{"compound": "K3Ag3SbAs", "space_group": "R3m", "system": "under 1.5 GPa pressure", "method": "HSE06", "onset of strong absorption (10 per μm) [eV]": 2.267, "reflectance at 589 nm [%]": 29.92, "refractive index at 589 nm": 3.368, "extinction coefficient at 589 nm": 0.380, "refractive index at 193 nm": 1.008, "extinction coefficient at 193 nm": 1.296}
{"compound": "AlBiTe", "space_group": "Pnma", "method": "evGW0@PBEsol", "onset of strong absorption (10 per μm) [eV]": 2.188, "reflectance at 589 nm [%]": 37.73, "refractive index at 589 nm": 4.154, "extinction coefficient at 589 nm": 0.344, "refractive index at 193 nm": 1.197, "extinction coefficient at 193 nm": 2.205}
{"compound": "InSO3H", "space_group": "P-1", "method": "PBEsol", "onset of strong absorption (10 per μm) [eV]": 3.498, "reflectance at 589 nm [%]": 14.51, "refractive index at 589 nm": 2.229, "extinction coefficient at 589 nm": 0.046, "refractive index at 193 nm": 2.037, "extinction coefficient at 193 nm": 0.957}
{"compound": "Kr (krypton)", "space_group": "Fm-3m", "system": "under 2 GPa pressure", "method": "rVV10", "onset of strong absorption (10 per μm) [eV]": 7.738, "reflectance at 589 nm [%]": 5.794, "refractive index at 589 nm": 1.634, "extinction coefficient at 589 nm": 0.000, "refractive index at 193 nm": 1.850, "extinction coefficient at 193 nm": 0.000, "lab value": "Kr (solid, Fm-3m) at ambient pressure: refractive index = 1.346 (at 546.1 nm, solid at the triple point)"}
{"compound": "CuCd2GaS4", "space_group": "Pmn2_1", "method": "HSE06", "onset of strong absorption (10 per μm) [eV]": 3.424, "reflectance at 589 nm [%]": 20.22, "refractive index at 589 nm": 2.634, "refractive index at 193 nm": 2.745, "extinction coefficient at 193 nm": 1.567}
{"compound": "BaSrAgBi", "space_group": "F-43m", "method": "LDA", "onset of strong absorption (10 per μm) [eV]": 0.525, "reflectance at 589 nm [%]": 52.99, "refractive index at 589 nm": 3.964, "extinction coefficient at 589 nm": 3.015, "refractive index at 193 nm": 0.949, "extinction coefficient at 193 nm": 1.391}
{"compound": "AgH2OCl", "space_group": "Pmma", "method": "r2SCAN", "onset of strong absorption (10 per μm) [eV]": 4.393, "reflectance at 589 nm [%]": 9.232, "refractive index at 589 nm": 1.873, "extinction coefficient at 589 nm": 0.002, "refractive index at 193 nm": 1.971, "extinction coefficient at 193 nm": 0.562}
{"compound": "LiBa4Ta3O12", "space_group": "Im-3m", "method": "DD-r²SCANH", "onset of strong absorption (10 per μm) [eV]": 5.428, "reflectance at 589 nm [%]": 11.95, "refractive index at 589 nm": 2.057, "extinction coefficient at 589 nm": 0.000, "refractive index at 193 nm": 2.841, "extinction coefficient at 193 nm": 0.596}
{"compound": "RbMgBiCl6", "space_group": "P312", "system": "under 3 GPa pressure", "method": "N12", "onset of strong absorption (10 per μm) [eV]": 4.257, "reflectance at 589 nm [%]": 11.02, "refractive index at 589 nm": 1.994, "extinction coefficient at 589 nm": 0.000, "refractive index at 193 nm": 1.238, "extinction coefficient at 193 nm": 0.801}
{"compound": "Xe (xenon)", "space_group": "Im-3m", "system": "under 1 GPa pressure", "method": "r²SCAN+D3(BJ)", "onset of strong absorption (10 per μm) [eV]": 7.856, "reflectance at 589 nm [%]": 5.907, "refractive index at 589 nm": 1.642, "extinction coefficient at 589 nm": 0.000, "refractive index at 193 nm": 1.925, "extinction coefficient at 193 nm": 0.000, "lab value": "Xe (solid, Fm-3m) at ambient pressure: refractive index = 1.485 (at 589 nm, 80 K)"}
{"compound": "POCl3", "space_group": "Pmn2_1", "system": "under 1.5 GPa pressure", "method": "evGW@r²SCAN", "onset of strong absorption (10 per μm) [eV]": 9.464, "reflectance at 589 nm [%]": 4.864, "refractive index at 589 nm": 1.566, "extinction coefficient at 589 nm": 0.000, "refractive index at 193 nm": 1.669, "extinction coefficient at 193 nm": 0.000}
{"compound": "CdSc2SnO6", "space_group": "R3", "system": "-0.5% uniaxial strain along [0001]", "method": "HSE06", "onset of strong absorption (10 per μm) [eV]": 5.298, "reflectance at 589 nm [%]": 11.22, "refractive index at 589 nm": 2.007, "extinction coefficient at 589 nm": 0.000, "refractive index at 193 nm": 2.607, "extinction coefficient at 193 nm": 0.511}
{"compound": "Zn5SeTe4", "space_group": "I-4", "system": "on the lattice of Zn5STe4", "method": "r2SCAN", "onset of strong absorption (10 per μm) [eV]": 2.989, "reflectance at 589 nm [%]": 27.26, "refractive index at 589 nm": 3.176, "extinction coefficient at 589 nm": 0.163, "refractive index at 193 nm": 1.993, "extinction coefficient at 193 nm": 2.388}
{"compound": "Ga4PAsSb2", "space_group": "Amm2", "system": "at 1.5 GPa", "method": "sX-LDA", "onset of strong absorption (10 per μm) [eV]": 1.875, "reflectance at 589 nm [%]": 38.33, "refractive index at 589 nm": 4.118, "extinction coefficient at 589 nm": 0.717, "refractive index at 193 nm": 1.147, "extinction coefficient at 193 nm": 2.576}
{"compound": "YInCl6", "space_group": "C2", "method": "HSE06+D3(BJ)", "onset of strong absorption (10 per μm) [eV]": 5.400, "reflectance at 589 nm [%]": 8.139, "refractive index at 589 nm": 1.798, "extinction coefficient at 589 nm": 0.000, "refractive index at 193 nm": 2.047, "extinction coefficient at 193 nm": 0.237}
{"compound": "Na2ScBiSe2S2", "space_group": "P2/m", "method": "v2-sregTM", "onset of strong absorption (10 per μm) [eV]": 2.474, "reflectance at 589 nm [%]": 29.86, "refractive index at 589 nm": 3.410, "extinction coefficient at 589 nm": 0.011, "refractive index at 193 nm": 1.051, "extinction coefficient at 193 nm": 1.506}
{"compound": "Sc5Ga3N8", "space_group": "C222", "method": "DD-RSH-CAM", "onset of strong absorption (10 per μm) [eV]": 3.528, "reflectance at 589 nm [%]": 23.73, "refractive index at 589 nm": 2.899, "extinction coefficient at 589 nm": 0.000, "refractive index at 193 nm": 2.749, "extinction coefficient at 193 nm": 1.387}
{"compound": "KSrSb", "space_group": "P4/nmm", "method": "TASK", "onset of strong absorption (10 per μm) [eV]": 3.446, "reflectance at 589 nm [%]": 14.56, "refractive index at 589 nm": 2.234, "extinction coefficient at 589 nm": 0.000, "refractive index at 193 nm": 1.250, "extinction coefficient at 193 nm": 1.455}
{"compound": "Au4InGaAl2S8", "space_group": "Amm2", "method": "mBJ", "onset of strong absorption (10 per μm) [eV]": 2.956, "reflectance at 589 nm [%]": 21.67, "refractive index at 589 nm": 2.730, "extinction coefficient at 589 nm": 0.166, "refractive index at 193 nm": 2.402, "extinction coefficient at 193 nm": 1.567}
{"compound": "Al4GeO4", "space_group": "Cmc2_1", "method": "HSE06", "onset of strong absorption (10 per μm) [eV]": 4.626, "reflectance at 589 nm [%]": 11.10, "refractive index at 589 nm": 1.999, "extinction coefficient at 589 nm": 0.000, "refractive index at 193 nm": 1.953, "extinction coefficient at 193 nm": 1.562}
{"compound": "Ba2ZrPbO6", "space_group": "C2/m", "method": "PBEsol", "onset of strong absorption (10 per μm) [eV]": 3.219, "reflectance at 589 nm [%]": 17.54, "refractive index at 589 nm": 2.442, "extinction coefficient at 589 nm": 0.000, "refractive index at 193 nm": 2.236, "extinction coefficient at 193 nm": 1.466}
{"compound": "CsSrBr3 (cesium strontium bromide)", "space_group": "P4/mbm", "method": "r2SCAN", "onset of strong absorption (10 per μm) [eV]": 5.995, "reflectance at 589 nm [%]": 7.185, "refractive index at 589 nm": 1.732, "extinction coefficient at 589 nm": 0.000, "refractive index at 193 nm": 2.550, "extinction coefficient at 193 nm": 0.507}
{"compound": "Ir8Te5S7", "space_group": "P1", "method": "M11-L", "onset of strong absorption (10 per μm) [eV]": 1.679, "reflectance at 589 nm [%]": 41.13, "refractive index at 589 nm": 4.361, "extinction coefficient at 589 nm": 0.944, "refractive index at 193 nm": 2.078, "extinction coefficient at 193 nm": 1.827}
{"compound": "Pb5SiO8", "space_group": "P-1", "method": "LAK", "onset of strong absorption (10 per μm) [eV]": 2.960, "reflectance at 589 nm [%]": 19.68, "refractive index at 589 nm": 2.595, "extinction coefficient at 589 nm": 0.000, "refractive index at 193 nm": 1.709, "extinction coefficient at 193 nm": 1.411}
{"compound": "HfRuFeGe", "space_group": "F-43m", "system": "on the lattice of TiRuFeGe", "method": "HSE06", "onset of strong absorption (10 per μm) [eV]": 1.992, "reflectance at 589 nm [%]": 48.16, "refractive index at 589 nm": 5.455, "extinction coefficient at 589 nm": 0.650, "refractive index at 193 nm": 2.500, "extinction coefficient at 193 nm": 3.034}
{"compound": "chalcopyrite zinc tin phosphide", "system": "+2% (001) biaxial strain, out-of-plane dimension fixed", "method": "B3LYP", "onset of strong absorption (10 per μm) [eV]": 2.632, "reflectance at 589 nm [%]": 31.36, "refractive index at 589 nm": 3.537, "extinction coefficient at 589 nm": 0.163, "refractive index at 193 nm": 1.826, "extinction coefficient at 193 nm": 2.806}
{"compound": "PbSnO3 (lead metastannate)", "space_group": "R3c", "method": "PBEsol", "onset of strong absorption (10 per μm) [eV]": 3.157, "reflectance at 589 nm [%]": 21.52, "refractive index at 589 nm": 2.731, "extinction coefficient at 589 nm": 0.000, "extinction coefficient at 193 nm": 1.871}
{"compound": "BeCu2GeS4", "space_group": "I-4", "system": "-1.5% biaxial strain in the (001) plane", "method": "MGGAC", "onset of strong absorption (10 per μm) [eV]": 2.463, "reflectance at 589 nm [%]": 24.91, "refractive index at 589 nm": 2.993, "extinction coefficient at 589 nm": 0.026, "refractive index at 193 nm": 2.457, "extinction coefficient at 193 nm": 1.343}
{"compound": "MgGaSiN3", "space_group": "Cc", "method": "PBEsol", "onset of strong absorption (10 per μm) [eV]": 4.844, "reflectance at 589 nm [%]": 15.45, "refractive index at 589 nm": 2.295, "extinction coefficient at 589 nm": 0.000, "refractive index at 193 nm": 2.785, "extinction coefficient at 193 nm": 1.270}
{"compound": "Sr2MgMoO6", "space_group": "P-1", "method": "MS-PBEl", "onset of strong absorption (10 per μm) [eV]": 3.095, "reflectance at 589 nm [%]": 18.62, "refractive index at 589 nm": 2.518, "extinction coefficient at 589 nm": 0.000, "refractive index at 193 nm": 1.715, "extinction coefficient at 193 nm": 0.042}
{"compound": "Ba2CdSe2F2", "space_group": "P-4m2", "system": "+3.6% shear strain between [100] and [001]", "method": "r2SCAN", "onset of strong absorption (10 per μm) [eV]": 3.486, "reflectance at 589 nm [%]": 16.25, "refractive index at 589 nm": 2.350, "extinction coefficient at 589 nm": 0.000, "refractive index at 193 nm": 1.706, "extinction coefficient at 193 nm": 1.282}
{"compound": "trirutile zinc tantalate", "system": "biaxially strained by +1.5% in the (100) plane", "method": "PBEsol", "onset of strong absorption (10 per μm) [eV]": 3.422, "reflectance at 589 nm [%]": 19.68, "refractive index at 589 nm": 2.595, "extinction coefficient at 589 nm": 0.000, "refractive index at 193 nm": 1.597}